Computed values

amorphous SiO2 with 1.4 free OH per nm², ligand transfer O* + SOBr2 → O-SOBr* + Br*, which hands Br to a top Si atom (originally bonded to 4 O), lateral cell area of 1.45 nm² by transition-state theory on ωB97M-V//r2SCAN+rVV10 (remark: not checked against measurements; a lower path may exist; one patch of a glass that a learned potential made; the barrier may be largely the molecule's release from another site; the site is in a strained three-membered ring; the surface is metastable, as it has a lower form) => log10 of the rate in s⁻¹ at which a free site reacts over the barrier with the gas at 1 Torr, 150 °C -14.8, log10 of the rate in s⁻¹ at which a free site reacts over the barrier with the gas at 1 Torr, 250 °C -12.0, log10 of the rate in s⁻¹ at which a free site reacts over the barrier with the gas at 1 Torr, 350 °C -10.1, common logarithm of the elementary-step rate constant in s⁻¹ at 150 °C, referenced to the adsorbed state -11.8, common logarithm of the elementary-step rate constant in s⁻¹ at 250 °C, referenced to the adsorbed state -7.0, common logarithm of the elementary-step rate constant in s⁻¹ at 350 °C, referenced to the adsorbed state -3.8